Task: estimate the learned potential, on a structure that it relaxed and DFT didn't result for the (001) surface of intermetallic Ta₁₁Ru₆Hg₂ (I4/mmm).
Answer: adsorption energy of O by a learned potential, on a structure that it relaxed and DFT didn't 1.99 eV